Simulation summary

HSE06 run on Al2SrO4 [P21/m, no. 11] finished: mean bond length between the Sr site and its 7 nearest neighbours = 2.538 Å